formula, symmetry, case, method, remark, result, experiment
Al7P2As3Sb2, R3m, "neutral As vacancy (site 3 of 3), 56-atom cell, from the pure elements", PBEsol, -, formation energy 3.68 eV, -
CuAlSSe, "Cc, No. 9", "substitutional Sn on the Al site (Sn_Al), 1 in 10", HSE06, -, calculated widest gap near the Fermi level 0.996 eV; calculated gap between filled and empty levels 0.590 eV; net spin moment of the cell 1 μB; largest spin moment on one atom 0.167 μB, -
Cd5S4Te(100) surface, "I-4m2, No. 119", 6.3 Å film, r²SCAN+rVV10, -, electron affinity 3.98 eV, -
Co2HfSi2, "I4/mmm, No. 139", -, mBEEF, -, density of states within about 0.4 eV of the Fermi level 0.440 states/eV per atom, -
CaMg2Ti2O7, Imm2, "La substituting for Ca, 1 in 4", PBEsol, "doubtful: the moment doesn't fit the electron count, so bands are partly filled on this k-mesh", net spin moment of the cell 0.841 μB; largest spin moment on one atom 0.078 μB, -
Ba4Ru4AsP3F4, "I4mm, No. 107", -, PBEsol, -, energy of mixing from BaRuPF and BaRuAsF in the P4/nmm structure -0.427 meV/atom, -
HfPt5Al, "P4/mmm, No. 123", "substitutional Pd on the Pt site (Pd_Pt) (11-fold site), 1 in 20", PBEsol, -, density of states within about 0.4 eV of the Fermi level 0.361 states/eV per atom, -
CaZn3Al(100) surface, "I4mm, No. 107", 10.4 Å film, r²SCAN, -, density of states within about 0.2 eV of the Fermi level 0.453 states/eV per atom, -
L12 VPt3, -, "substitutional Mg on the Pt site (Mg_Pt), 16.7% Mg", PBEsol, -, density of states within about 0.4 eV of the Fermi level 0.933 states/eV per atom; spin polarisation near the Fermi level 71.42 %; net spin moment of the cell 4.03 μB; largest spin moment on one atom 1.831 μB, -
NiMn, P2/m, -, HSEsol, -, calculated band gap 0.00 eV, "NiMn (L1_0, P4/mmm): band gap 0 eV (a metal, no gap)"
ZrCuAl, "P-6m2, No. 187", "neutral Zr-site vacancy (V_Zr) (site 2 of 2), 36-atom cell, from the pure elements", PBEsol, -, formation energy 3.32 eV, -
SiGe, Fmmm, "(010) surface, 14.3 Å film, hydrogen-capped", r²SCAN+SOC, -, calculated smallest direct gap 0.712 eV, -